amorphous InGaZnO4 (cooled at 3 K/ps), H atom (neighbours Ga at 1.68 Å (which has 3 O), Ga at 1.98 Å (3 O); nearest O at 2.64 and 2.79 Å) at an O vacancy holding one H (charge 0; as H on metal; the missing O was bonded to 1 In and 2 Ga; nearest metals Ga at 1.8 Å, Ga at 2.2 Å, In at 2.4 Å, In at 3.2 Å and In at 3.7 Å) / HSE06 on r2SCAN geometries (remark: a learned potential made the glass; it may ionize in a larger cell; this form is never the stable one in HSE06) / net s spin on the atom (in its PAW sphere) 0.002 electrons
hafnia in Pca21, complex of a scandium substitutional on hafnium and hydrogen at an interstitial site, charge -1, spin 1/2, about C1 symmetry, nucleus: Hf with 7 O at 2.03 to 2.27 Å, 4.71 Å from the atom with the most spin / r2SCAN on HSE06 geometries (remark: hardly checked against measurements for such a metal; this charge is never the stable one; the electron may be partly the host's own; the orbital term is left out, and may be large; the isotropic part lacks core polarization) / isotropic ¹⁷⁷Hf hyperfine coupling a 19.9 MHz / axial ¹⁷⁷Hf hyperfine coupling b (A∥ = a + 2b) 0.56 MHz
gas-phase reaction Hf(CH3O)3Cp + cyclo[OSiH2OSiH2] → Hf(OSiH2OSiH2(cyclo[CHCHCHCHCH]))(CH3O)3, second reactant: a molecular model of a siloxane ring of two Si; surface modeled: silica / ωB97M-V//ωB97X-D3(BJ) (remark: not checked against measurements) / Gibbs energy of reaction at 100 °C and 1 bar -20.2 kJ/mol / Gibbs energy of reaction at 200 °C and 1 bar -3.7 kJ/mol / Gibbs energy of reaction at 300 °C and 1 bar 13.0 kJ/mol / Gibbs energy of reaction at 400 °C and 1 bar 29.6 kJ/mol
β-Si3N4(0001) with NH2 and NH coverages of 6.0 and 6.0 nm⁻², etch step (*N)2(*NH)Si(OH) + HCl(g) → (*N)2(*NH)SiCl + H2O(g) (HCl replacing OH), 1.50 nm² surface cell / r2SCAN+rVV10 (remark: a proton is already shared or passed in the adsorbed state) / zero-point correction to the activation barrier (from the adsorbed state) -0.04 eV / zero-point correction to the adsorption energy before reaction 0.15 eV
gas-phase reaction GeClI3 + HI → GeI4 + HCl / transition-state theory with Eckart tunneling on r2SCAN-D4//ωB97X-D3(BJ) (remark: the same calculation in ωB97M-V missed its lab check on rates) / log10 of the rate constant in cm³ molecule⁻¹ s⁻¹ (100 °C, high-pressure limit) -30.9 / log10 of the rate constant in cm³ molecule⁻¹ s⁻¹ (200 °C, high-pressure limit) -27.2 / log10 of the rate constant in cm³ molecule⁻¹ s⁻¹ (300 °C, high-pressure limit) -24.8 / log10 of the rate constant in cm³ molecule⁻¹ s⁻¹ (400 °C, high-pressure limit) -23.1
α-cristobalite SiO2(101) with 4.9 single silanols per nm², Si atom (in C6H15O6Si; bonded to 3 O, and to O of the surface) of the adsorbed product of the step O-Si(OEt)3* + O3 → O-Si(OEt)2(OCHMe-OOOH)* (earlier: Si(OEt)4 binds at O-H and loses OEt as EtOH), coverage 0.61 per nm² / r2SCAN+rVV10 (remark: the product may have lower forms) / shortest bond length Si-O 1.62 Å / longest bond length Si-O 1.64 Å / bond length Si-O (to the surface) 1.61 Å / height above the adsorbate-free surface's top heavy atom 1.2 Å
6.25 cat.% Al + 6.25 cat.% Gd co-doped tetragonal HfO2 (P42/nmc) with compensating O vacancies on 3.12% of O sites, stress-free, Hf28Al2Gd2O62 SQS supercell, one configuration / DFT-HSE06 (remark: the same calculation in r2SCAN+rVV10 missed its lab check; the tetragonal cell is distorted, and is tetragonal only on average) / mean static permittivity (at fixed strain) 25.4 / lowest principal static permittivity (at fixed strain) 21.9 / middle principal static permittivity (at fixed strain) 24.0 / highest principal static permittivity (at fixed strain) 30.1
dimerized (100) surface of Si0.5Ge0.5 with (2×1) periodicity and one chlorine atom adsorbed on each dimer atom, N atom (bonded to 2 C and Hf; one of 3 alike) of intact adsorbed Hf(NMe2)4, coverage = 0.82/nm2 / r2SCAN+rVV10 (remark: one random arrangement of the alloy; at best metastable, as a reacted form is lower) / shortest bond length N-C 1.44 Å / longest bond length N-C 1.45 Å / bond length N-Hf 2.00 Å / height above the adsorbate-free surface's top heavy atom 2.3 Å
bare (110) facet of In0.5Ga0.5As, etch step (*As)(*Cl)GaCl2 → the surface without it + GaCl3(g) (GaCl3 leaving; once the site has reacted with 3 Cl2), 1.46 nm² surface cell / r2SCAN+rVV10 (remark: not checked against measurements; the alloy is an ordered stand-in) / reaction energy (to the separated products) 1.21 eV
the reaction MoO2Cl2* + Si* → MoO2Cl* + SiCl* on Mo(321) precovered with 5.4 Si per nm², 1.11 nm² cell / optB88-vdW//rev-vdW-DF2 (remark: the same calculation in rev-vdW-DF2 missed its lab check on clean surfaces' barriers; it may split as it lands; the barrier may be too low, as DFT didn't follow the whole path) / activation barrier from the separately adsorbed reactants 0.94 eV
m-zirconium dioxide, complex of a tantalum substitutional on zirconium and an yttrium substitutional on zirconium, charge +1, spin 1/2, about C1 symmetry, nucleus: Ta with 7 O at 1.91 to 2.23 Å, part of the defect, 3.71 Å from the atom with the most spin / DFT-HSE06 (remark: transition-metal guests' couplings missed their lab check; the isotropic part lacks core polarization; in a test radical the isotropic part was over 25% off the all-electron value) / axial ¹⁸¹Ta hyperfine coupling b (A∥ = a + 2b) 0.20 MHz
Si(110) with each surface Si atom capped by one hydrogen atom, reaction Si-H* + InMe3 → Si-InMe2* + CH4 (ligand exchange on a hydrogen-ended surface), 1.25 nm² supercell / r2SCAN+rVV10 (remark: not checked against measurements) / adsorption energy before reaction (negative if bound) -0.45 eV / reaction energy (from the separated reactants to the separated products) -1.23 eV / reaction energy (from the separated reactants to the adsorbed products, before desorption) -1.34 eV / desorption energy of the gaseous product 0.11 eV
single Bi adatom on bare CoSi2(111), ending in a Si-Co-Si trilayer, adsorption only, no surface reaction / RPBE (remark: the same calculation in r2SCAN+rVV10 missed its lab check) / binding energy against the free atom (positive if bound) 3.12 eV
tetragonal SrTiO3 in I4/mcm, Cr on Ti's site, charge 0, spin 1, about C1 symmetry, nucleus: O with 1 Cr at 1.81 Å, 1 Ti at 2.12 Å and 2 Sr at 2.63 to 2.67 Å, 1.81 Å from the atom with the most spin / PBEsol on HSE06 geometries (remark: some of the distortion may be the host's own; the sign means little, as η is near 1) / quadrupole coupling eQVzz/h of ¹⁷O 2.78 MHz
clean Co(0001), reaction Cl* + H* → HCl (ligand's removal by adsorbed hydrogen; following HCl → Cl* + H*), 0.84 nm² surface cell / transition-state theory on rev-vdW-DF2//r2SCAN+rVV10 (remark: not checked against measurements; the products lie above the transition state) / log10 of the rate constant of crossing the barrier in s⁻¹ (100 °C) -9.2 / log10 of the rate constant of crossing the barrier in s⁻¹ (200 °C) -4.1 / log10 of the rate constant of crossing the barrier in s⁻¹ (300 °C) -0.7 / log10 of the rate constant of crossing the barrier in s⁻¹ (400 °C) 1.7
hydroxylated α-Al2O3(0001) surface with 15.3 bridging OH groups per nm², band of the Mo-F stretch of F bonded to Mo (the higher in wavenumber of 2 such; one mode per cell) at the reacting site after the step O-H* + MoF6 → O-MoF5* + HF, cell area 1.4 nm² / rev-vdW-DF2 (remark: not checked against measurements; the product may have lower forms) / infrared intensity (per cell, field normal to the surface) 82 km/mol
diamond(100)-(2×1), with one H on each dimer atom, after replacing 4.0 H per nm² by F, removal of one surface atom as CF(g), 1.01 nm² surface cell / r2SCAN+rVV10 (remark: not checked against measurements; an upper bound) / removal energy (at the easiest site found, with any ligands taken from the surface) 9.21 eV
single Pd adatom on clean TiC(100) / r2SCAN+rVV10 (remark: this method missed its lab check on barriers) / hopping diffusion barrier in the easiest direction 0.253 eV
amorphous InGaZnO_x (In/Ga/Zn molar ratio 2/1/3), O atom (neighbours Zn at 1.87 Å (which has 3 O), In at 2.17 Å (6 O), In at 2.20 Å (5 O), In at 2.25 Å (5 O); 2.56 Å from the defect) at an O vacancy (charge +2; the missing O was bonded to 2 In, 1 Ga and 1 Zn; nearest metals In at 2.4 Å, In at 2.5 Å, Zn at 2.6 Å, Ga at 2.8 Å and Zn at 2.9 Å), spectrum broadened by 1 eV, photon energies calibrated using the experimental ZnO peak / r2SCAN with half a core hole (remark: not checked against measurements; a learned potential made the glass) / peak cross-section of the O K-edge absorption (1st of 4 peaks) 1.34 Mb / peak cross-section of the O K-edge absorption (2nd of 4 peaks) 0.83 Mb / peak cross-section of the O K-edge absorption (3rd of 4 peaks) 0.64 Mb / peak cross-section of the O K-edge absorption (4th of 4 peaks) 0.54 Mb
non-crystalline In-Zn oxide of metal composition In:Zn = 1:5, metal with a share of the trapped electrons at an O vacancy (charge 0) / LAK ΔSCF on r2SCAN geometries (remark: not checked against measurements; a learned potential made the glass; some sites may ionize in a larger cell; some sites include a lasting rearrangement of the glass) / core-level Zn 2p binding-energy shift (relative to its element's mean in the defect-free film, mean over 29 sites where that is Zn) 0.03 eV / core-level Zn 2p binding-energy shift (relative to its element's mean in the defect-free film, lowest of 29 sites where that is Zn) -0.52 eV / core-level Zn 2p binding-energy shift (relative to its element's mean in the defect-free film, highest of 29 sites where that is Zn) 0.73 eV / scatter (1σ) of the core-level Zn 2p binding-energy shift (over 29 sites where that is Zn) 0.33 eV / core-level Zn 2p binding-energy shift (relative to its element's mean in the defect-free film, mean over the 4 sites where it's bonded to 2 O) 0.54 eV / core-level Zn 2p binding-energy shift (relative to its element's mean in the defect-free film, mean over the 25 sites where it's bonded to 3 O) -0.05 eV
germanium dangling bond with three germanium neighbors after fluorine addition, close to the interface of GeO2 with Ge(001), 1.5 Å deep in Ge, measured from interface 2 / DFT-HSE06 (remark: one site in one model; the site was built around H, so may be tight; a lower structure may be missing; not checked against measurements) / binding energy (positive if bound) relative to interstitial F 7.5 Å into the Ge (Fermi level at the VBM of Ge) 2.11 eV / binding energy (positive if bound) relative to interstitial F 7.5 Å into the Ge (Fermi level at mid-gap of Ge) 1.68 eV / binding energy (positive if bound) relative to interstitial F 7.5 Å into the Ge (Fermi level at the CBM of Ge) 1.01 eV
Ruddlesden-Popper phase Ca5Ti4O13, zero stress, Cmc2_1, axes of the ideal Ruddlesden-Popper cell with a ≤ b, single-domain, 0 K, clamped strain / DFT-PBEsol (remark: the same calculation in r2SCAN+rVV10 missed its lab check; a very soft mode makes the permittivity uncertain along one axis; functionals disagree over twofold along one direction; the cell is polar, so this may be a frozen ferroelectric's response) / lowest principal static permittivity 43.8 / middle principal static permittivity 252 / highest principal static permittivity 620
reaction Ti(CH3NCH2)(N(CH3)2)2(Cp)* → Ti(N(CH3)2)2(Cp)* + CH3NCH2* on Si/Ti-terminated C54-TiSi2(131) (axes a < b < c) / rev-vdW-DF2 (remark: this method missed its lab check; a bond is so stretched that an adsorbate may be little more than its pieces; the barrier may be too low, as DFT didn't follow the whole path; an earlier saddle may be higher) / activation barrier from the adsorbed reactant 0.32 eV
gas-phase reaction Co(acac)2 + O → Co(CH3C(O)CHC(CH2)O)(acac) + OH, acac: acetylacetonate / ωB97M-V//ωB97X-D3(BJ) (remark: this method missed its lab check on transition metals' reaction enthalpies) / reaction enthalpy at 298 K -35.7 kJ/mol / Gibbs energy of reaction at 100 °C and 1 bar -45.8 kJ/mol / Gibbs energy of reaction at 200 °C and 1 bar -49.0 kJ/mol / Gibbs energy of reaction at 300 °C and 1 bar -52.3 kJ/mol / Gibbs energy of reaction at 400 °C and 1 bar -55.8 kJ/mol